Calculated properties

Calculations on La2Rh6B (space group Fm-3m, #225) with r2SCAN meta-GGA yield a La-site Vzz of 0.00 ×10²¹ V/m², a Rh-site Vzz of -5.75 ×10²¹ V/m², a ηQ(Rh) of 0.00 and a B-site Vzz of 0.00 ×10²¹ V/m².

With r2SCAN+rVV10, we obtain for InCrSe3 (space group Pnma, #62) an In-site Vzz of -2.13 ×10²¹ V/m², a ηQ(In) of 0.13, an In quadrupolar coupling magnitude of 39.7 MHz, a highest zero-field quadrupole resonance frequency of the In nuclei of 6.61 MHz, a Cr-site Vzz of 0.67 ×10²¹ V/m² and a ηQ(Cr) of 0.32.

Calculations on AgIn3As2S2 (space group P-4m2, #115) with r2SCAN+rVV10 yield a S-site Vzz of 7.99 ×10²¹ V/m², a ηQ(S) of 0.77, a S quadrupolar coupling magnitude of 13.4 MHz and a highest zero-field quadrupole resonance frequency of the S nuclei of 7.34 MHz.

With r2SCAN meta-GGA, we obtain for Co4Rh (space group I4/m) a Co-site Vzz of -0.59 ×10²¹ V/m², a ηQ(Co) of 0.35, a Co quadrupolar coupling magnitude of 5.94 MHz, a highest zero-field quadrupole resonance frequency of the Co nuclei of 1.26 MHz, a Rh-site Vzz of 1.08 ×10²¹ V/m² and a ηQ(Rh) of 0.00.